Q: What does rVV10 give for Ti$_{3}$SSe$_{3}$Te$_{2}$ in P3m1?
A: The bulk modulus is 35 GPa.